Within r2SCAN+rVV10, antipolar orthorhombic (Pbca) Hf0.5Zr0.5O2 doped with 6.25 cat.% Ba, charge-compensated by oxygen vacancies on 3.12% of the O sites (coherent with the (111) plane of the polar phase at 0% biaxial strain, in its own most stable orientation, one SQS supercell (Hf15Zr15Ba2O62)) is found to have an effective coordination of Ba atoms of 7.1, an average bond length l_av of Ba of 2.635 angstrom, an effective coordination of Hf atoms of 6.6, an average bond length l_av of Hf of 2.127 angstrom, an effective coordination of Zr atoms of 6.5 and an average bond length l_av of Zr of 2.143 angstrom.